{"compound": "Ca3ZnO4", "space_group": "Pmn2_1", "system": "conduction-band electrons", "method": "r2SCAN + spin-orbit coupling", "S (300 K, doping 1e+18 cm⁻³) [μV K⁻¹]": -384, "S (300 K, doping 1e+19 cm⁻³) [μV K⁻¹]": -195, "S (300 K, doping 1e+20 cm⁻³) [μV K⁻¹]": -60}